Computed values

Compound & System & Method & Remark & BE(C 1s) relative to E$_{vac}$ of the surface prior to adsorption (single-line experimental calibration) [eV] \\
\hline
(101)-oriented α-cristobalite SiO$_2$ with a single-silanol surface concentration of 4.9 × 10¹⁴ cm⁻² & C atom (in a molecule with no bond to the surface; bonded to 3 H and N; one of 4 alike) of intact adsorbed SiH2(NMe2)2, coverage 0.61 per nm² & r2SCAN ΔSCF on r2SCAN+rVV10 geometries & its lab check passed, but had no case like this & 291.65 \\